Calculated properties

* tetragonal CsKLi₄Rb₂Te₄ in I4mm: HISS+SOC (remark: doubtful: it includes the strain energy of another functional's geometry) enthalpy of mixing ΔH_mix from the P4mm end members CsRbLi₂Te₂ and KRbLi₂Te₂ 1.906 meV/atom